Within GGA-PBEsol, the strontium copper manganese arsenide SrCuMnAs2 (I-4m2) is found to have a density of states within about 0.2 eV of the Fermi level of 0.405 states/eV per atom, a spin polarisation near the Fermi level of 11.33 % and a largest spin moment on one atom of 3.341 μB.
The (001) face of frohbergite (iron ditelluride) (3.8 Å thick) was studied in GGA-PBE (remark: doubtful), where its density of states within about 0.2 eV of the Fermi level equals 0.942 states/eV per atom.
Within WC, the barium strontium silicide BaSrSi4 (I-4m2) is found to have a density of states within about 0.2 eV of the Fermi level of 0.285 states/eV per atom.
Within WC, cadmium (I4/mmm) is found to have a density of states within about 0.2 eV of the Fermi level of 0.309 states/eV per atom and a mean Fermi velocity of 14.27 10⁵ m/s.
Within GGA-PBEsol, the fcc ruthenium (110) surface (6.7 Å thick) is found to have a density of states within about 0.2 eV of the Fermi level of 1.164 states/eV per atom.
the strontium subnitride (11-20) surface (R-3m) (9.5 Å thick) was studied in DFT-LDA, where its density of states within about 0.2 eV of the Fermi level equals 0.403 states/eV per atom.
the NiAs-type chromium antimonide (10-10) surface (P63/mmc) (13.7 Å thick) was studied in WC, where its density of states within about 0.2 eV of the Fermi level equals 0.509 states/eV per atom, its spin polarisation near the Fermi level equals 36.90 % and its largest spin moment on one atom equals 2.947 μB.
The (100) surface of Ca2Au2Pb (P4/mbm) (4.0 Å film) was studied in DFT-LDA (remark: doubtful), where its density of states within about 0.2 eV of the Fermi level equals 0.619 states/eV per atom.
Within revPBE+D3(BJ), a 2D slab of copper tin oxide CuSnO2 (P4mm) (2 layers thick) is found to have a density of states within about 0.2 eV of the Fermi level of 0.316 states/eV per atom.
the Hf2ZrCN2 (001) surface (I4/mmm) (20.8 Å thick) was studied in PBE+rVV10L, where its density of states within about 0.2 eV of the Fermi level equals 0.244 states/eV per atom.
Within GGA-PBE, CrS2 (I-42d) is found to have a density of states within about 0.2 eV of the Fermi level of 0.479 states/eV per atom, a spin polarisation near the Fermi level of 63.36 % and a largest spin moment on one atom of 2.009 μB.
Within RPBE, the platinum (001) surface (13.7 Å thick) is found to have a density of states within about 0.2 eV of the Fermi level of 1.875 states/eV per atom.
A 2D slab of niobium tungsten sulfide NbWS4 (Cm) (2 layers thick) was studied in GGA-PBEsol, where its density of states within about 0.2 eV of the Fermi level equals 0.461 states/eV per atom.
the titanium nitride (001) surface (8.5 Å thick) was studied in GGA-PBE, where its density of states within about 0.2 eV of the Fermi level equals 0.571 states/eV per atom.
the molybdenum (001) surface (9.4 Å thick) was studied in WC, where its density of states within about 0.2 eV of the Fermi level equals 1.016 states/eV per atom.
Within DFT-LDA, the Ni-Cu-Al compound NiCuAl2 (Imm2) is found to have a density of states within about 0.2 eV of the Fermi level of 0.369 states/eV per atom and a mean Fermi velocity of 6.914 10⁵ m/s.
Within GGA-PBE, the (010) face of scandium niobium gallium antimonide ScNbGa2Sb2 (Amm2) (5.9 Å thick) (remark: doubtful) is found to have a density of states within about 0.2 eV of the Fermi level of 0.622 states/eV per atom.
Within GGA-PBEsol, the Al2CS (11-20) surface (R-3m) (4.8 Å thick) is found to have a density of states within about 0.2 eV of the Fermi level of 0.260 states/eV per atom.
Within GGA-PBEsol, the W-Mo compound W2Mo3 (C2/m) is found to have a density of states within about 0.2 eV of the Fermi level of 0.543 states/eV per atom.
Within GGA-PBE, a (100)-oriented film of Ti-Cu compound TiCu (with a thickness of about 8 Å) is found to have a density of states within about 0.2 eV of the Fermi level of 1.009 states/eV per atom.
Within GGA-PBEsol, Ga2TeSe (R-3m) is found to have a density of states within about 0.2 eV of the Fermi level of 0.399 states/eV per atom and a mean Fermi velocity of 9.646 10⁵ m/s.
Within optB88-vdW, the (100) face of platinum germanide Pt3Ge2 (Cmcm) (5.3 Å thick) is found to have a density of states within about 0.2 eV of the Fermi level of 0.520 states/eV per atom.
The (111) face of Ti-Ga compound TiGa3 (Pm-3m) (4.5 Å thick) was studied in GGA-PBEsol, where its density of states within about 0.2 eV of the Fermi level equals 0.845 states/eV per atom.
Within PBE+rVV10L, the (110) face of Cu-In-Al compound Cu2InAl3 (Fmm2) (8.6 Å thick) (remark: doubtful) is found to have a density of states within about 0.2 eV of the Fermi level of 0.322 states/eV per atom.
Within PBEsol+D3(BJ), the rhombohedral bismuth (11-20) surface (R-3m) (9.2 Å thick) (remark: doubtful) is found to have a density of states within about 0.2 eV of the Fermi level of 0.257 states/eV per atom.
The (10-10) surface of SnGe (P-3m1) (11.1 Å film, hydrogen-capped) was studied in GGA-PBE (remark: doubtful), where its density of states within about 0.2 eV of the Fermi level equals 0.049 states/eV per atom.
Within DFT-LDA, V2Cl (C222) is found to have a density of states within about 0.2 eV of the Fermi level of 1.051 states/eV per atom and a mean Fermi velocity of 2.285 10⁵ m/s.
Within DFT-LDA, a 2D slab of MoReS3Se (Pmn21) (2 layers thick) is found to have a density of states within about 0.2 eV of the Fermi level of 0.458 states/eV per atom.
A sheet of TaMoS4 (C2/m) (1 layer) was studied in GGA-PBE, where its density of states within about 0.2 eV of the Fermi level equals 0.460 states/eV per atom.
Within r2SCAN meta-GGA, hexagonal close-packed osmium is found to have a density of states within about 0.2 eV of the Fermi level of 0.572 states/eV per atom and a mean Fermi velocity of 8.226 10⁵ m/s.
dizirconium silicide (I4/mcm) was studied in DFT-LDA, where its density of states within about 0.2 eV of the Fermi level equals 0.509 states/eV per atom.
the Nb-Rh-Ga compound Nb2RhGa (Pmmm) was studied in GGA-PBEsol, where its density of states within about 0.2 eV of the Fermi level equals 0.605 states/eV per atom.